First-principles data

Zr2PtIrSi2 (Pmn21) / revTPSS / calculated band gap: 0.00 eV
orthorhombic V2ZrTiN4 (Cmmm) / r2SCAN meta-GGA (remark: not the ground state; doubtful) / calculated band gap: 0.00 eV
rhombohedral NaB2NbO6 (R-3) / HSE06 hybrid DFT / calculated band gap: 4.92 eV
orthorhombic SrInAlTeSe3 (Aem2) / GGA-PBEsol / calculated band gap: 1.13 eV
tetragonal SrBrCl (P4/nmm), (1,1) superlattice / r2SCAN meta-GGA / calculated band gap: 4.88 eV
triclinic InFeF6 (P-1) / r²SCANh / calculated band gap: 4.19 eV
hexagonal HfCuIn (P6_3mc) / r2SCAN meta-GGA / calculated band gap: 0.00 eV
CoPt2Ni (P2/m), +1.2% biaxial strain in the (001) plane / WC / calculated band gap: 0.00 eV
tetragonal Sr2MnSnO6 (I4/m), (001) plane strained biaxially by -1.2% / LDA+U / calculated band gap: 0.84 eV
FeNi4 (Immm) / r2SCAN meta-GGA / calculated band gap: 0.00 eV
Zn6S2TeSe3 (P1) / r2SCAN meta-GGA / calculated band gap: 1.90 eV
trigonal BeCd2Te3 (P3m1), (0001) plane strained biaxially by -1.2% / GW (G0W0@r²SCAN) / calculated band gap: 2.03 eV
orthorhombic Au2ZnSiS4 (Pmn2_1), (001) plane strained biaxially by -2.4% / TASK / calculated band gap: 2.51 eV
trigonal Cd2HgSSe2 (P3m1) / HSE03 / calculated band gap: 0.69 eV
tetragonal SrHg3Ga (I4mm), under uniaxial strain of -0.75% in the [100] direction / HSE06 hybrid DFT / calculated band gap: 0.00 eV
trigonal Mg2Y3Sn (P-3m1) / HSE06 hybrid DFT / calculated band gap: 0.00 eV